Relaxed structures from a DFT study of interstitial Ar in GaAl3P4 (P-43m)

They can include metastable forms and reference structures, such as a clean host or a free molecule. Learned potentials proposed many of the starting structures, and made any amorphous part.

A periodic cell (Al18ArGa6P24), relaxed in r2SCAN with forces of up to 0.10 eV/Å left:
49
Lattice="-5.4726 -5.4726 5.4726 -5.4726 5.4726 5.4726 -5.4726 0 -10.9453" pbc="T T T"
P -6.855 1.371 -6.862
Al -8.293 -2.661 -5.556
Ga -5.471 0.056 -5.479
Al -8.224 2.702 -5.486
P -9.7 -4.133 -4.134
P -6.832 -1.249 -4.115
P -9.589 1.369 -4.107
Al -10.99 -2.752 -2.773
Al -10.96 2.735 -2.77
Al -5.392 -2.661 -2.652
Al -8.197 0.046 -2.744
Al -2.723 0.01 -2.749
Al -5.459 2.703 -2.723
P -9.5 -1.456 -1.456
P -12.323 1.35 -1.477
P -6.833 1.37 -1.352
P -4.054 -1.316 -1.315
P -9.628 4.047 -1.313
P -6.82 -4.131 -1.25
Ga -10.83 -0.126 -0.111
Al -8.182 -2.746 0.035
Ga -5.477 0.015 0.024
Ga -0.052 -0.019 -0.04
Al -8.169 2.734 0.021
P -9.561 -4.099 1.372
P -12.311 -1.486 1.365
P -6.833 -1.363 1.379
P -1.381 -1.364 1.365
Ar -12.332 1.394 1.39
P -9.463 1.351 1.383
P -4.107 1.389 1.368
P -6.828 4.095 1.395
Al -5.48 -2.742 2.72
Al -2.74 0.017 2.712
Al -13.764 -0.092 2.813
Al -8.171 -0.011 2.767
Al -5.47 2.731 2.756
P -6.853 -4.092 4.081
P -9.578 -1.371 4.103
P -4.156 -1.313 4.054
P -6.84 1.379 4.127
P -4.105 4.098 4.103
Al -8.219 -2.737 5.454
Ga -10.923 -0.023 5.522
Ga -5.495 0.011 5.489
Al -8.204 2.731 5.495
P -6.862 -1.374 6.821
P -9.574 1.369 6.847
Al -8.227 -0.018 8.177

A periodic cell (Al18ArGa6P24, charge +2), relaxed in r2SCAN with forces of up to 0.12 eV/Å left:
49
Lattice="-5.4726 -5.4726 5.4726 -5.4726 5.4726 5.4726 -5.4726 0 -10.9453" pbc="T T T"
P -6.884 1.42 -6.82
Al -8.244 -2.695 -5.475
Ga -5.583 0.077 -5.423
Al -8.327 2.528 -5.343
P -6.894 -1.332 -4.109
P -9.797 1.269 -4.106
P -9.534 -4.129 -4.042
P -7.251 3.181 -3.156
Al -10.993 2.934 -2.907
Al -10.973 -2.733 -2.752
Al -5.52 -2.684 -2.778
Al -8.328 -0.053 -2.828
Al -2.648 0.016 -2.763
P -12.343 1.615 -1.59
P -7.103 1.562 -1.554
P -4.1 -1.329 -1.455
P -9.597 -1.376 -1.381
P -14.967 -1.363 -1.295
P -9.77 4.121 -1.236
Ga -10.426 0.652 -0.62
Al -8.166 -2.706 -0.04
Ga -5.361 0.032 -0.034
Al -8.222 2.907 0.074
Ar -12.393 -0.35 0.552
P -1.404 -1.213 1.248
P -9.483 -4.138 1.312
P -6.828 -1.284 1.265
P -4.098 1.434 1.336
P -9.538 1.469 1.358
P -6.734 4.163 1.358
Al -5.444 -2.667 2.659
Al -2.755 0.04 2.725
Al -8.161 0.054 2.669
Al -10.566 -2.74 2.765
Al -5.417 2.786 2.759
Al -13.799 -0.087 2.997
P -6.796 -4.03 4.036
P -9.454 -1.28 4.13
P -4.124 -1.336 4.08
P -12.292 1.369 4.071
P -6.852 1.427 4.055
Ga -5.432 -5.382 5.416
Ga -5.592 -0.04 5.397
Al -8.206 2.79 5.436
Al -8.154 -2.73 5.456
Ga -10.891 0.069 5.455
P -6.852 -1.383 6.834
P -9.537 1.414 6.82
Al -8.19 0.007 8.182

A periodic cell (Al18ArGa6P24, charge +4), relaxed in r2SCAN with forces of up to 0.15 eV/Å left:
49
Lattice="-5.4726 -5.4726 5.4726 -5.4726 5.4726 5.4726 -5.4726 0 -10.9453" pbc="T T T"
P -6.91 -1.431 -9.48
Al -8.138 0.145 -8.256
P -9.539 -1.054 -6.852
P -6.686 1.351 -6.905
Al -8.306 -2.573 -5.58
Al -8.093 2.686 -5.64
Ga -5.412 0.049 -5.389
Ga -10.792 5.028 -5.295
P -10.379 -3.729 -4.909
P -6.852 -1.367 -4.067
P -9.53 1.512 -4.054
Ar -8.181 -4.332 -2.753
Al -11.095 -2.574 -2.831
Al -8.21 0.011 -2.739
Al -8.21 3.222 -2.738
Al -5.332 -2.571 -2.64
Al -2.459 0.15 -2.62
Al -11.111 2.656 -2.61
P -9.565 -1.371 -1.413
P -3.994 -1.089 -1.394
P -12.551 1.346 -1.357
P -6.896 1.512 -1.417
P -9.725 3.951 -1.236
P -6.042 -3.728 -0.557
Ga -11.004 0.045 -0.086
Ga -5.403 0.158 0.008
Al -8.118 -2.573 0.107
Al -8.335 2.689 0.167
P -12.168 -1.526 1.228
P -4.034 1.483 1.344
P -9.342 -4.123 1.361
P -6.883 -1.057 1.381
P -9.739 1.354 1.434
P -6.87 4.043 1.46
Al -10.785 -2.815 2.612
Al -5.473 -2.326 2.737
Al -5.475 2.67 2.737
Al -8.284 0.146 2.78
P -9.51 -1.431 4.007
P -4.081 4.044 4.011
P -6.919 1.484 4.128
P -6.51 -3.736 4.354
Ga -11.107 -0.447 5.29
Al -8.241 2.908 5.412
Al -8.182 -2.567 5.535
Ga -5.548 0.161 5.462
P -9.91 1.737 6.594
P -6.953 -1.09 6.866
Al -8.487 0.15 8.093

A periodic cell (Al18ArGa6P24, charge +1, atomic moments summing to 0.5 μB), relaxed in r2SCAN with forces of up to 0.11 eV/Å left:
49
Lattice="-5.4726 -5.4726 5.4726 -5.4726 5.4726 5.4726 -5.4726 0 -10.9453" pbc="T T T"
P -6.848 1.421 -6.825
Al -8.206 -2.678 -5.502
Ga -5.544 0.057 -5.416
Al -8.354 2.595 -5.436
P -9.543 -4.087 -4.098
P -6.856 -1.35 -4.112
P -9.718 1.263 -4.11
P -7.5 3.364 -3.355
Al -10.921 2.944 -2.927
Al -10.962 -2.703 -2.77
Al -5.483 -2.695 -2.763
Al -8.18 0.007 -2.785
Al -2.73 0.035 -2.75
Al -5.424 2.642 -2.617
P -12.308 1.637 -1.635
P -6.853 -4.088 -1.403
P -9.544 -1.341 -1.426
P -4.103 -1.348 -1.396
P -14.993 -1.325 -1.347
P -6.851 1.307 -1.285
P -9.708 4.113 -1.237
Ga -10.343 0.714 -0.676
Al -8.202 -2.704 -0.003
Ga -5.455 -0.043 0.047
Al -8.1 2.865 0.018
Ar -12.191 -0.26 0.535
P -1.381 -1.225 1.253
P -9.471 1.5 1.342
P -9.582 -4.072 1.357
P -6.838 -1.381 1.37
P -4.114 1.392 1.356
P -6.763 4.2 1.38
Al -5.456 -2.721 2.715
Al -8.191 0.01 2.691
Al -2.732 0.052 2.724
Al -5.436 2.781 2.738
Al -13.846 -0.024 2.926
P -6.842 -4.05 4.064
P -9.581 -1.32 4.078
P -4.107 -1.34 4.073
P -6.846 1.399 4.062
Ga -5.455 -5.379 5.41
Al -8.24 -2.731 5.438
Ga -5.562 -0.051 5.417
Al -8.191 2.775 5.437
Ga -10.914 0.073 5.45
P -6.88 -1.392 6.808
P -9.546 1.415 6.818
Al -8.18 0.027 8.156

A periodic cell (Al18ArGa6P24, charge +3, atomic moments summing to 0.5 μB), relaxed in r2SCAN with forces of up to 0.15 eV/Å left:
49
Lattice="-5.4726 -5.4726 5.4726 -5.4726 5.4726 5.4726 -5.4726 0 -10.9453" pbc="T T T"
P -6.822 -1.264 -9.583
P -6.795 1.379 -6.914
P -9.543 -1.169 -6.826
Al -8.173 2.754 -5.66
Al -8.192 -2.59 -5.515
Ga -5.493 0.069 -5.466
P -9.902 -3.73 -4.428
P -9.546 1.503 -4.087
P -6.8 -1.354 -4.04
Al -8.222 0.01 -2.761
Al -2.648 0.146 -2.811
Al -8.261 3.223 -2.761
Al -11.004 -2.572 -2.717
Al -11.138 2.717 -2.724
Al -5.319 -2.592 -2.592
Ar -7.999 -4.458 -2.368
P -4.019 -1.086 -1.402
P -12.514 1.365 -1.438
P -6.911 1.511 -1.448
P -9.526 -1.323 -1.335
P -9.78 3.913 -1.236
P -5.952 -3.726 -0.465
Ga -11.007 0.089 -0.081
Ga -5.42 0.161 0.014
Al -8.358 2.657 0.136
Al -8.07 -2.559 0.155
P -9.464 -4.095 1.236
P -12.225 -1.479 1.217
P -6.839 -1.07 1.442
P -4.072 1.491 1.36
P -6.927 4.013 1.417
P -9.732 1.345 1.467
Al -10.819 -2.779 2.584
Al -2.726 0.096 2.678
Al -5.499 -2.466 2.792
Al -8.273 0.131 2.813
Al -5.49 2.727 2.758
P -6.785 -3.997 4.028
P -9.505 -1.459 4.024
P -6.902 1.484 4.15
Ga -11.098 -0.465 5.31
Ga -5.5 -5.442 5.393
Al -8.179 2.982 5.418
Al -8.133 -2.714 5.459
Ga -5.542 0.094 5.45
P -9.805 1.75 6.621
P -6.908 -1.223 6.831
Al -8.435 0.079 8.05
P -9.624 -1.316 9.512

A periodic cell (Al18ArGa6P24, charge +2), relaxed in r2SCAN with forces of up to 0.11 eV/Å left:
49
Lattice="-5.4726 -5.4726 5.4726 -5.4726 5.4726 5.4726 -5.4726 0 -10.9453" pbc="T T T"
P -6.775 -1.277 -9.507
Al -8.212 0.048 -8.187
P -6.838 1.379 -6.826
Ga -10.932 -5.43 -5.483
Ga -5.462 -0.003 -5.47
Al -8.288 2.674 -5.488
Al -8.207 -2.728 -5.445
P -9.562 -4.114 -4.119
P -6.766 -1.39 -4.054
P -9.666 1.341 -4.147
Al -10.964 -2.794 -2.812
Al -8.235 0.005 -2.769
Al -5.508 2.698 -2.756
Al -2.705 0.123 -2.726
Al -10.927 2.744 -2.717
Al -5.325 -2.55 -2.469
P -12.518 1.377 -1.572
P -6.831 -4.045 -1.451
P -9.608 -1.418 -1.453
P -15.011 -1.301 -1.352
P -6.915 1.401 -1.337
P -9.516 4.06 -1.282
P -4.059 -1.093 -1.218
Ga -11.571 -0.534 -0.585
Al -8.237 -2.751 -0.03
Ga -5.523 0.141 0.079
Al -7.945 2.897 0.16
Ar -10.44 1.417 0.499
P -6.795 -1.426 1.312
P -9.586 -4.082 1.353
P -12.418 -1.446 1.372
P -4.13 1.427 1.444
P -6.682 4.362 1.393
P -8.603 1.815 2.364
Al -5.437 -2.745 2.719
Al -13.707 0.004 2.742
Al -5.404 2.908 2.717
Al -8.175 -0.35 2.787
P -6.993 1.666 3.968
P -6.808 -4.042 4.12
P -4.092 -1.359 4.085
P -9.656 -1.44 4.151
Ga -10.911 0.15 5.376
Al -8.244 -2.779 5.486
Ga -5.507 -0.092 5.452
Al -8.199 2.95 5.557
P -9.576 1.471 6.723
P -6.905 -1.378 6.811
Al -8.352 0.02 8.039

A periodic cell (Al18ArGa6P24, charge +2), relaxed in r2SCAN with forces of up to 0.21 eV/Å left:
49
Lattice="-5.4726 -5.4726 5.4726 -5.4726 5.4726 5.4726 -5.4726 0 -10.9453" pbc="T T T"
P -6.792 -1.161 -9.436
Al -8.266 0.077 -8.142
P -6.87 1.362 -6.77
Ga -10.918 -5.408 -5.471
Al -8.163 -2.806 -5.481
Al -8.103 2.874 -5.489
Ga -5.48 -0.016 -5.447
P -9.687 1.652 -4.216
P -9.544 -4.107 -4.097
P -6.854 -1.395 -4.114
P -4.1 1.33 -4.099
Al -8.334 -0.063 -2.852
Al -10.968 -2.847 -2.718
Al -2.73 -0.058 -2.737
Al -5.543 2.614 -2.742
Al -10.925 2.911 -2.638
P -12.314 1.415 -1.496
P -9.628 -1.418 -1.43
P -6.956 1.281 -1.439
P -4.028 -1.455 -1.33
P -14.891 -1.177 -1.34
P -9.498 4.143 -1.288
Ga -11.063 -0.021 -0.193
Al -8.231 -2.835 -0.09
Ga -5.533 -0.071 -0.063
Al -8.183 2.679 0.023
P -9.773 1.331 1.173
P -6.89 -1.47 1.291
P -12.241 -1.338 1.387
P -4.199 1.314 1.385
P -6.785 3.992 1.469
Al -8.866 -0.588 2.145
Al -5.509 -2.828 2.675
Al -13.666 -0.017 2.724
Al -10.956 2.697 2.751
Al -5.203 2.816 2.899
Ar -7.694 1.28 3.262
P -4.051 -1.519 4.023
P -6.852 -4.14 4.083
P -9.675 -1.503 4.115
P -12.302 1.304 4.086
P -5.815 1.706 5.144
Ga -5.562 -0.513 5.393
Al -8.269 -2.861 5.451
Ga -10.986 -0.067 5.473
Al -8.063 2.849 5.734
P -9.57 1.352 6.747
P -6.937 -1.534 6.89
Al -8.176 0.082 8.106

A periodic cell (Al18ArGa6P24, charge +1, atomic moments summing to 0.5 μB), relaxed in r2SCAN with forces of up to 0.14 eV/Å left:
49
Lattice="-5.4726 -5.4726 5.4726 -5.4726 5.4726 5.4726 -5.4726 0 -10.9453" pbc="T T T"
Al -8.166 -0.034 -8.161
P -9.373 -1.571 -6.8
P -9.562 4.07 -6.833
P -6.819 1.258 -6.742
Al -8.178 2.688 -5.478
Ga -10.926 5.446 -5.468
Al -8.052 -2.906 -5.43
Ga -5.434 -0.068 -5.411
Ga -10.283 -0.675 -4.817
P -9.538 -4.17 -4.09
P -6.84 -1.391 -4.073
P -12.303 4.079 -4.105
P -9.498 1.344 -4.026
P -12.251 -1.61 -3.867
Al -5.473 -2.73 -2.732
Al -13.668 -0.048 -2.745
Al -2.722 0.013 -2.733
Al -10.953 2.7 -2.726
Al -10.859 -2.934 -2.564
Al -8.117 0 -2.639
P -4.191 -1.264 -1.373
P -12.274 1.266 -1.421
P -9.585 4.095 -1.394
P -9.511 -1.425 -1.346
P -6.819 1.415 -1.317
Ga -10.978 -0.102 -0.075
Al -8.148 -2.766 0.033
Ga -5.506 0.045 0.043
Al -8.227 2.77 -0.017
P -9.735 1.403 1.197
P -6.836 4.198 1.278
P -9.556 -4.11 1.377
P -12.3 -1.419 1.368
P -6.831 -1.35 1.409
P -4.085 1.345 1.423
Al -8.406 0.073 2.518
Al -5.44 2.858 2.62
Al -5.431 -2.781 2.743
Al -10.913 -2.749 2.75
Al -13.646 -0.041 2.74
P -7.471 2.09 3.44
P -6.807 -4.12 4.114
P -9.526 -1.364 4.085
P -12.299 1.373 4.075
Ar -6.571 -0.109 4.52
Ga -10.919 0.03 5.389
Al -8.171 -2.787 5.501
Al -8.318 2.872 5.471
P -9.534 1.34 6.802

A periodic cell (Al18ArGa6P24, charge +1, atomic moments summing to 0.5 μB), relaxed in r2SCAN with forces of up to 0.14 eV/Å left:
49
Lattice="-5.4726 -5.4726 5.4726 -5.4726 5.4726 5.4726 -5.4726 0 -10.9453" pbc="T T T"
Al -8.123 0.004 -8.088
P -9.539 -1.414 -6.809
P -6.835 1.445 -6.783
Al -8.26 2.781 -5.489
Al -8.171 -2.745 -5.43
Ga -5.539 0.08 -5.417
Ga -10.936 5.41 -5.4
P -9.74 1.397 -4.254
P -9.583 -4.091 -4.098
P -4.102 1.363 -4.054
P -6.838 -1.338 -4.048
Al -8.383 0.07 -2.927
Al -10.919 -2.721 -2.713
Al -13.67 -0.034 -2.728
Al -2.723 -0.026 -2.696
Al -10.981 2.745 -2.741
P -7.517 2.131 -2.114
P -9.518 -1.339 -1.368
P -12.327 1.385 -1.393
P -9.734 4.259 -1.397
P -4 -1.511 -1.335
Ar -6.695 0.34 -0.468
Ga -10.932 0.059 -0.078
Al -8.385 2.931 -0.059
Al -8.18 -2.782 0.024
Ga -4.845 -0.712 0.692
P -12.333 -1.256 1.268
P -9.55 1.376 1.326
P -1.406 -1.389 1.396
P -6.866 4.074 1.352
P -4.035 1.322 1.481
P -6.808 -1.654 1.637
Al -10.928 -2.596 2.609
Al -13.696 0.027 2.73
Al -8.225 -0.047 2.732
Al -5.51 2.697 2.743
Al -10.943 2.699 2.755
Al -5.402 -2.953 2.935
P -9.584 -1.403 4.125
P -12.306 1.345 4.115
P -6.845 1.283 4.059
P -4.149 4.104 4.078
P -6.852 -4.223 4.216
Ga -5.53 -0.08 5.408
Al -8.208 -2.795 5.488
Ga -10.951 -0.025 5.483
Al -8.118 2.604 5.491
P -6.85 -1.408 6.846
P -9.563 1.311 6.855

A periodic cell (Al18ArGa6P24, charge +4), relaxed in r2SCAN with forces of up to 0.12 eV/Å left:
49
Lattice="-5.4726 -5.4726 5.4726 -5.4726 5.4726 5.4726 -5.4726 0 -10.9453" pbc="T T T"
P -6.785 -1.293 -9.565
Al -8.204 -0.003 -8.196
P -6.857 1.364 -6.851
Al -8.264 -2.755 -5.514
Ga -5.478 0.025 -5.508
Al -8.266 2.692 -5.513
Ga -10.897 -0.176 -5.362
P -9.623 -4.096 -4.187
P -6.905 -1.323 -4.177
P -9.643 1.369 -4.148
P -4.139 1.357 -4.132
Al -10.998 -2.804 -2.813
Al -8.3 0.027 -2.801
Al -2.687 0.083 -2.826
Al -10.946 2.734 -2.772
Al -5.882 -2.401 -2.438
P -9.622 -1.413 -1.467
P -3.979 -1.433 -1.47
P -12.426 1.392 -1.506
P -6.931 -4.098 -1.359
P -15.014 -1.333 -1.399
P -6.849 1.335 -1.432
P -9.585 4.144 -1.424
Ga -11.447 -0.426 -0.478
Al -7.846 3.106 -0.315
Al -8.32 -2.72 0.007
Ga -5.62 0.098 0.143
Ar -10.042 1.495 0.688
P -4.075 1.323 1.345
P -6.726 4.218 1.343
P -12.4 -1.411 1.369
P -6.962 -1.331 1.39
Al -13.75 0.064 2.646
Al -10.94 -2.746 2.668
Al -5.513 -2.702 2.716
Al -5.343 2.807 2.663
P -8.451 2.204 3.012
Al -8.12 -0.156 3.076
P -6.844 -4.089 4.06
P -4.126 -1.366 4.06
P -9.661 -1.432 4.155
P -6.676 1.496 4.15
Al -8.224 -2.791 5.44
Ga -10.909 0.109 5.419
Al -8.137 2.766 5.644
P -6.928 -1.406 6.829
P -9.618 1.443 6.795
Al -8.3 0.029 8.104
Ga -10.944 0.012 10.862

A periodic cell (Al18ArGa6P24, charge +1, atomic moments summing to 0.5 μB), relaxed in r2SCAN:
49
Lattice="-5.4726 -5.4726 5.4726 -5.4726 5.4726 5.4726 -5.4726 0 -10.9453" pbc="T T T"
P -6.798 -1.314 -9.537
Al -8.211 0.027 -8.195
P -9.563 -1.349 -6.831
P -6.84 1.374 -6.829
Al -8.21 -2.743 -5.482
Ga -5.462 0.014 -5.465
Al -8.307 2.651 -5.475
Ga -10.908 -0.022 -5.41
P -9.567 -4.13 -4.155
P -6.799 -1.377 -4.086
P -9.585 1.329 -4.049
Al -10.966 -2.823 -2.832
Al -8.185 0.01 -2.715
Al -2.705 0.083 -2.717
Al -10.939 2.73 -2.733
Al -5.391 -2.51 -2.529
P -12.534 1.348 -1.599
P -9.598 -1.462 -1.478
P -6.844 -4.036 -1.433
P -15.043 -1.343 -1.364
P -6.859 1.42 -1.319
P -9.554 4.091 -1.328
P -4.052 -1.153 -1.208
Ga -11.613 -0.617 -0.666
Al -8.227 -2.723 0.005
Ga -5.479 0.132 0.105
Al -8.012 2.946 0.082
Ar -10.518 1.173 0.519
P -9.573 -4.088 1.368
P -12.427 -1.467 1.354
P -6.866 -1.314 1.363
P -4.093 1.448 1.432
P -6.684 4.309 1.4
P -8.792 2.087 2.161
Al -10.945 -2.736 2.721
Al -5.478 -2.68 2.727
Al -13.704 0.016 2.719
Al -5.466 2.794 2.768
Al -8.076 0.003 2.886
P -6.822 -4.037 4.112
P -9.598 -1.33 4.08
P -6.739 1.414 4.221
Ga -5.478 -5.455 5.444
Ga -10.908 0.136 5.393
Al -8.237 -2.714 5.456
Al -8.154 2.827 5.502
P -9.614 1.487 6.748
P -6.869 -1.377 6.826
Al -8.384 -0.008 8.024

A periodic cell (Al18ArGa6P24, charge +3, atomic moments summing to 0.5 μB), relaxed in r2SCAN with forces of up to 0.27 eV/Å left:
49
Lattice="-5.4726 -5.4726 5.4726 -5.4726 5.4726 5.4726 -5.4726 0 -10.9453" pbc="T T T"
P -6.774 -1.285 -9.53
Al -8.202 0.024 -8.194
P -6.848 1.38 -6.845
Al -8.226 -2.737 -5.466
Ga -5.479 0.025 -5.484
Al -8.284 2.676 -5.502
P -9.686 1.358 -4.169
P -9.576 -4.11 -4.136
P -6.852 -1.317 -4.094
Al -10.968 -2.791 -2.811
Al -8.294 0.045 -2.777
Al -2.701 0.121 -2.758
Al -5.51 2.7 -2.766
Al -10.938 2.74 -2.733
Al -5.593 -2.427 -2.44
P -12.473 1.377 -1.541
P -6.863 -4.076 -1.424
P -9.608 -1.407 -1.448
P -14.993 -1.298 -1.37
P -4.045 -1.167 -1.283
P -6.916 1.382 -1.349
P -9.554 4.081 -1.309
Ga -11.516 -0.5 -0.536
Al -8.264 -2.746 -0.02
Al -7.926 2.984 0.018
Ga -5.533 0.11 0.064
Ar -10.491 1.469 0.735
P -6.812 -1.426 1.313
P -9.6 -4.089 1.35
P -12.421 -1.449 1.372
P -4.111 1.383 1.41
P -6.681 4.336 1.383
P -8.441 1.852 2.513
Al -5.436 -2.752 2.712
Al -13.73 0.005 2.711
Al -5.354 2.898 2.691
Al -8.147 -0.362 2.849
P -6.855 1.619 4.029
P -6.81 -4.059 4.1
P -4.092 -1.374 4.069
P -9.657 -1.459 4.157
Ga -5.456 -5.443 5.441
Ga -10.885 0.141 5.376
Al -8.228 -2.793 5.478
Ga -5.486 -0.132 5.466
Al -8.176 2.913 5.555
P -9.558 1.458 6.731
P -6.902 -1.392 6.811
Al -8.31 0.025 8.054

A periodic cell (Al18ArGa6P24, charge +2), relaxed in r2SCAN with forces of up to 0.17 eV/Å left:
49
Lattice="-5.4726 -5.4726 5.4726 -5.4726 5.4726 5.4726 -5.4726 0 -10.9453" pbc="T T T"
Al -8.205 -0.058 -8.193
P -9.494 -1.463 -6.785
P -6.858 1.332 -6.84
Al -8.275 2.613 -5.471
Ga -5.452 0.067 -5.446
Al -8.058 -2.634 -5.194
P -9.574 -4.119 -4.176
P -9.679 1.317 -4.064
P -12.259 3.998 -3.989
P -6.802 -1.159 -3.941
Al -10.991 -2.827 -2.78
Al -2.731 -0.018 -2.724
Al -5.504 2.628 -2.691
Al -5.462 -2.554 -2.608
Al -8.273 0.081 -2.647
Al -10.68 2.828 -2.552
Ar -13.095 1.227 -2.237
P -6.846 -4.052 -1.464
P -9.534 -1.517 -1.431
P -4.036 -1.324 -1.259
P -6.88 1.365 -1.271
P -9.422 4.303 -1.317
P -11.282 1.71 -0.298
Ga -11.046 -0.514 -0.06
Al -8.175 -2.801 0.019
Al -8.114 2.879 0.009
Ga -5.489 -0.01 0.056
P -9.69 1.664 1.294
P -9.553 -4.105 1.403
P -12.417 -1.532 1.443
P -6.859 -1.394 1.385
P -4.106 1.333 1.4
P -6.78 4.137 1.41
Al -8.339 -0.056 2.644
Al -13.65 0.089 2.658
Al -5.482 -2.777 2.775
Al -5.549 2.62 2.755
P -6.833 -4.17 4.103
P -9.637 -1.411 4.063
P -6.952 1.278 4.059
P -4.201 3.972 4.133
Ga -11.069 -0.018 5.312
Al -8.245 -2.843 5.393
Ga -5.53 -0.081 5.433
Al -8.184 2.683 5.512
Ga -5.512 5.407 5.49
P -9.77 1.338 6.669
P -6.902 -1.483 6.77
Al -8.869 -0.586 7.63

A periodic cell (Al18ArGa6P24, charge +2), relaxed in r2SCAN with forces of up to 0.13 eV/Å left:
49
Lattice="-5.4726 -5.4726 5.4726 -5.4726 5.4726 5.4726 -5.4726 0 -10.9453" pbc="T T T"
Ga -5.473 0.016 -10.886
Al -8.207 0.071 -8.166
P -9.612 -1.25 -6.781
P -6.759 1.454 -6.843
P -9.622 4.025 -6.731
Ga -5.349 0.014 -5.531
Al -8.328 -2.614 -5.399
Al -8.171 2.691 -5.415
P -6.721 -1.378 -4.179
P -9.596 -4.046 -4.045
P -9.881 1.234 -3.958
P -4.04 1.153 -3.895
Al -11.074 -2.559 -2.969
Al -7.806 0.069 -2.777
Al -11.093 2.845 -2.688
Al -2.666 -0.168 -2.57
P -9.962 -0.372 -2.349
P -12.586 1.552 -1.408
P -9.536 4.082 -1.423
P -4.111 -1.458 -1.282
P -6.722 1.453 -1.325
Ar -9.512 -2.204 -0.471
Ga -11.107 0.316 -0.169
Ga -5.427 -0.034 0.022
Al -8.201 2.748 -0.006
Al -7.638 -3.34 0.576
P -12.257 -1.324 1.283
P -9.59 1.357 1.295
P -6.782 -1.373 1.438
P -1.435 -1.305 1.381
P -4.127 1.367 1.394
P -6.825 4.084 1.37
Al -10.883 -2.701 2.693
Al -13.662 -0.005 2.705
Al -8.248 -0.008 2.7
Al -10.894 2.72 2.737
Al -5.416 -2.7 2.833
Al -5.492 2.725 2.75
P -6.813 -4.118 4.132
P -9.553 -1.384 4.062
P -12.243 1.296 4.079
P -6.953 1.421 4.052
Al -8.294 -2.809 5.414
Ga -5.69 0.007 5.378
Ga -10.888 -0.076 5.457
Al -8.241 2.695 5.564
P -7.079 -1.33 6.721
P -9.641 1.342 6.891
Al -8.331 -0.038 8.262

A periodic cell (Al18ArGa6P24, charge +1, atomic moments summing to 0.5 μB), relaxed in r2SCAN with forces of up to 0.11 eV/Å left:
49
Lattice="-5.4726 -5.4726 5.4726 -5.4726 5.4726 5.4726 -5.4726 0 -10.9453" pbc="T T T"
Al -8.167 -0.038 -8.164
P -9.371 -1.581 -6.801
P -9.57 4.061 -6.832
P -6.821 1.254 -6.744
Al -8.185 2.676 -5.474
Ga -10.927 5.442 -5.467
Al -8.045 -2.915 -5.434
Ga -5.436 -0.071 -5.415
Ga -10.274 -0.71 -4.803
P -9.536 -4.171 -4.092
P -6.84 -1.396 -4.076
P -12.305 4.07 -4.109
P -9.495 1.325 -4.018
P -12.257 -1.614 -3.88
Al -5.472 -2.733 -2.736
Al -2.728 0.012 -2.738
Al -10.955 2.687 -2.729
Al -10.865 -2.938 -2.571
Al -8.108 -0.003 -2.634
P -9.508 -1.432 -1.351
P -4.203 -1.256 -1.374
P -12.273 1.251 -1.422
P -9.589 4.089 -1.399
P -6.815 1.421 -1.317
Ga -10.972 -0.112 -0.077
Al -8.145 -2.765 0.036
Ga -5.513 0.052 0.048
Al -8.232 2.767 -0.02
P -9.732 1.393 1.199
P -6.842 4.208 1.264
P -9.558 -4.109 1.371
P -12.301 -1.424 1.367
P -6.824 -1.352 1.421
P -4.094 1.346 1.429
Al -8.399 0.066 2.526
Al -5.461 2.868 2.611
Al -13.646 -0.045 2.74
Al -5.435 -2.787 2.758
Al -10.904 -2.743 2.75
P -7.514 2.113 3.412
P -6.815 -4.132 4.118
P -9.512 -1.358 4.093
P -12.298 1.374 4.073
Ar -6.48 0.045 4.565
Ga -10.915 0.037 5.387
Al -8.172 -2.791 5.5
Al -8.332 2.878 5.465
P -9.536 1.343 6.805
Al -8.2 -0.056 8.198

A periodic cell (Al18ArGa6P24, charge +1, atomic moments summing to 0.5 μB), relaxed in r2SCAN with forces of up to 0.14 eV/Å left:
49
Lattice="-5.4726 -5.4726 5.4726 -5.4726 5.4726 5.4726 -5.4726 0 -10.9453" pbc="T T T"
P -6.683 -1.193 -9.534
Al -8.192 0.047 -8.19
P -6.836 1.398 -6.835
P -9.543 -1.201 -6.698
Al -8.168 -2.682 -5.452
Ga -5.491 -0.019 -5.508
Al -8.246 2.717 -5.483
Ga -10.959 0.081 -5.373
P -9.622 -4.025 -4.205
P -4.112 1.3 -4.157
P -6.809 -1.351 -4.071
P -9.577 1.401 -4.043
Al -5.515 2.602 -2.836
Al -10.957 -2.724 -2.747
Al -8.222 -0.015 -2.723
Al -2.779 -0.014 -2.745
Al -10.943 2.75 -2.703
Al -13.568 -0.047 -2.591
P -7.089 -4.158 -1.595
P -9.576 -1.386 -1.359
P -6.858 1.334 -1.352
P -9.576 4.087 -1.359
P -4.09 -1.415 -1.322
P -12.23 1.374 -1.259
Al -8.23 -2.78 -0.005
Ga -5.473 -0.02 0.01
Al -8.305 2.623 0.015
Ga -10.92 -0.057 0.062
P -12.355 -1.411 1.356
P -6.813 -1.417 1.381
P -9.595 1.294 1.428
P -4.117 1.353 1.373
P -6.951 3.995 1.369
Al -13.873 -0.047 2.551
Al -10.956 2.696 2.742
Al -5.486 2.698 2.731
Al -8.201 -0.035 2.763
Al -5.417 -2.57 2.928
P -6.864 -4.078 4.046
P -9.622 -1.517 3.983
P -4.133 4.096 4.086
P -6.871 1.378 4.162
Ga -11.637 -0.648 4.814
Ga -5.446 -5.376 5.389
Al -8.245 -2.759 5.479
Al -8.004 2.922 5.571
Ar -10.354 1.168 5.783
P -6.878 -1.362 6.839
P -8.823 2.032 7.642
